Formula & Space group & Case & Functional & Remark & Result \\
\hline
WSi2 & I4/mmm & interstitial Si, in an open site, not as a dumbbell, lowest such form found & r2SCAN + dilute-defect thermodynamics & not checked against measurements; may not be converged with the cell's size & effective formation energy at 300 °C in the stoichiometric crystal 5.94 eV; E$_{f}$^eff (300 °C, 0.2 at.% excess Si) 4.93 eV; E$_{f}$^eff (300 °C, 0.2 at.% excess W) 7.68 eV \\
moly disilicide (MoSi$_{2}$) & I4/mmm, No. 139 & Mo vacancy & r2SCAN + dilute-defect thermodynamics & this method missed its lab check on diffusion in compounds; may not be converged with the cell's size & effective formation energy at 300 °C in the stoichiometric crystal 2.39 eV; E$_{f}$^eff (300 °C, 0.2 at.% excess Mo) 5.93 eV; E$_{f}$^eff (300 °C, 0.2 at.% excess Si) 0.00 eV \\